[DFT (PBEsol)] NiCo₃As₃S₅ (R3): density of states within about 0.4 eV of the Fermi level = 0.541 states/eV per atom
[r2SCAN meta-GGA] Fe₂BaSi₂ (I4/mmm): density of states within about 0.2 eV of the Fermi level = 0.722 states/eV per atom
[r2SCAN+rVV10] FeNb₂ (I4/mmm), (100)-oriented surface, thickness t = 6.2 Å (remark: doubtful: it includes the strain energy of another functional's geometry): surface energy = 2.82 J/m2
[DFT (PBEsol)] GaFeMn (I4mm): bulk modulus = 201 GPa
[HSE06 hybrid DFT] W₅V₄Nb (P4/mmm), (110)-oriented surface, thickness t = 4.4 Å: calculated band gap = 0.00 eV
[TASK] WMnBaO₆ (P312): hole mass (harmonic mean over directions) = 1.993 m_e, largest spin moment on one atom = 3.080 μB
[r2SCAN+rVV10] SrBi2O6 (P-31m): hole mass (harmonic mean over directions) = 3.757 m_e
[r2SCAN+D3(BJ)] ZrYAs (I4/mmm), (100)-oriented surface, thickness t = 6.1 Å: work function = 3.28 eV